Computed values

1. CuAu-ordered Ga2AsP in P-4m2: PBE+D3(BJ) volume per atom 21.9 Å^3/atom
2. GeV2O4 in I212121: PBE+U ΔHf -2.17 eV per atom
3. Pt3Se4Te2 in P-3m1, P-3m1 configuration, 33% heteroatomic pairs: DFT (PBE) (remark: doubtful: it includes the strain energy of another functional's geometry) ΔHf -0.35 eV per atom
4. Mn3Ir in P63/mmc, (10-10) biaxial strain, ε = +2.4%: DFT (PBE) mean density of states in a window of roughly ±0.2 eV centred on EF 1.155 states/eV per atom, energy difference ΔE with respect to the unstrained lattice 22.59 meV/atom, average in-plane stress (tensile positive) 12.44 GPa
5. SiGe in R-3m: DFT-LDA Debye temperature from elastic constants 467.6 K
6. W4Ag in I4/m: PET-OMAD-S (machine-learned potential) single-crystal elastic constant C44 121.3 GPa, polycrystalline Poisson's ratio ν (Hill average) 0.357, isotropic aggregate VP 4.544 km s⁻¹, polycrystalline shear wave velocity 2.143 km s⁻¹, Debye temperature from elastic constants 285.2 K
7. Bi2TiAlO6 in Amm2, uniaxial strain ∥ [010]: +2%: DFT (PBEsol) length of lattice vector a 7.670 Å, b 5.588 Å, lattice parameter c 5.575 Å, density ρ 8.184 g/cm3, mean NN distance 1.957 Å, d_min(O–first shell) 1.860 Å
8. W4S5Se3 in Pm, (001) biaxial strain, ε = -0.5%: DFT-LDA calculated min. direct gap 1.068 eV